According to DFT-PBEsol, monoclinic Pt$_{3}$S$_{3}$TeSe$_{2}$ (Cm, no. 8) (under biaxial strain of +0.8% in the (001) plane) has a lattice parameter a of 11.97 Å, a lattice parameter b of 3.732 Å, a cell parameter along the c axis of 8.346 Å, a calculated density of 8.704 g/cm³, a mean nearest-neighbour distance of 2.436 Å and a shortest S nearest-neighbour distance of 2.349 Å.

According to DFT-PBEsol, InAl5SbAs5 (P3m1) has a CBM effective mass of 0.13 m_e.